Computed values

## Zn2AlNO2 (Cmc21), (100) surface, 4.7 Å film
r2SCAN meta-GGA results
EA: 3.06 eV

## strontium platinum hydride (SrPtH4) (Immm, No. 71), V_H[0], supercell of 36 atoms
HSE12s results
computed largest eigenvalue gap in the neighborhood of the Fermi level: 1.377 eV
computed highest occupied to lowest unoccupied eigenvalue gap: 0.840 eV
maximum site-projected spin moment: 0.343 μ_B

## Ba2MgBi2 intermetallic (Cmc21, No. 36), (110) facet, film 19.2 angstroms in thickness
r2SCAN meta-GGA results
EA: 2.01 eV

## D022 InPd3, Pt_Pd (site 1 of 2), substituted fraction x = 1/24
HSE06 hybrid DFT results
density of states within about 0.4 eV of the Fermi energy: 0.295 states/eV per atom

## AtH4N (P-43m, No. 215)
HISS results
computed band gap E_g: 3.61 eV

## CrAl4 intermetallic (I4/m, No. 87), (110) facet, film 9.1 angstroms in thickness
r2SCAN+SOC results
remark: doubtful
workfunction: 4.09 eV

## L10 RhV, Ni_Rh, substituted fraction x = 1/16
GGA-PBEsol results
substitution energy E_sub: 0.35 eV

## Y6RuRh5 intermetallic (Cmmm, No. 65), (010) facet, film 21.5 angstroms in thickness
PET-OMat-S (machine-learned potential) results
γ_surf: 1.22 J/m2